Calculated properties

With r²SCAN, we obtain for MgAl₂TeO₆ [No. 15] a low-frequency dielectric constant of 11.8.
Calculations on Rb₅Li₆B₁₁O₂₂ [No. 5] with r²SCAN yield a low-frequency dielectric constant of 6.8.
Calculations on LaCu₃S₃ [No. 162] with r²SCAN yield a low-frequency dielectric constant of 15.0.
Calculations on Ca₃Ta₂O₈ [No. 88] with r²SCAN yield a low-frequency dielectric constant of 18.2.
With r²SCAN, we obtain for PtSiSb [No. 61] a low-frequency dielectric constant of 33.5.
Calculations on SrAg₂Se₂ [No. 164] with r²SCAN and r²SCAN+rVV10 yield a low-frequency dielectric constant of 13.2.
Calculations on ZnMnF₅ [No. 15] with r²SCAN+U and HSE06 yield a low-frequency dielectric constant of 7.9.
With PBEsol+U, we obtain for CaY₂RhO₆ [No. 14] a low-frequency dielectric constant of 22.7.
Calculations on ordered ZnSe₀.₂₅S₀.₇₅ [No. 215] with r²SCAN yield a low-frequency dielectric constant of 8.8.
With r²SCAN, we obtain for MgNH [P6/m] a low-frequency dielectric constant of 6.7.
Calculations on Sc₂MoO₆ [No. 136] with r²SCAN yield a low-frequency dielectric constant of 52.4.
With r²SCAN, we obtain for Al₇BN₈ [No. 8] a low-frequency dielectric constant of 9.3.